DFT results

formula; system; theory; remark; Hirshfeld spin moment of Sb [μB]; total magnetization [μB]
one antimony atom on an unsupported, defect-free monolayer of 1T-SnS2; at the site with the largest binding energy; r²SCAN+rVV10; the spin state depends on the k-mesh; 0.05; 1